At the PBEsol on r²SCAN+rVV10 geometries level, a free-standing Hf0.5Zr0.5O2 slab (parent phase: antipolar orthorhombic Pbca, orientation: (001), cation layers: 6) (indexed on a 10.0 × 5.2 × 5.1 Å cell, Hf and Zr in alternate planes, bare, doped with 1 La for Hf and 1 interstitial H per 53 Å² cell, dopants in the second cation layer) (remark: not checked against measurements) shows a dopant solution energy (H2O and hexagonal La2O3 consumed, monoclinic HfO2 formed) of -0.721 eV per La and a change in the vacuum level difference across the slab relative to the undoped slab (surface closer to the dopants minus surface farther away) of -0.04 eV.
According to r²SCAN on r²SCAN+rVV10 geometries, a free-standing (001) film of 6 cation layers cut from antipolar orthorhombic (Pbca) HfO2 (indexed on a 10.0 × 5.2 × 5.0 Å cell, bare, doped with 2 La for Hf and 1 O vacancy per 52 Å² cell, dopants in the second cation layer) (remark: not checked against measurements; includes a lasting rearrangement of the host) has an energy to incorporate lanthanum from hexagonal La2O3 while expelling monoclinic HfO2 of 0.151 eV per La and a change in the vacuum level difference across the slab relative to the undoped slab (surface closer to the dopants minus surface farther away) of -0.51 eV.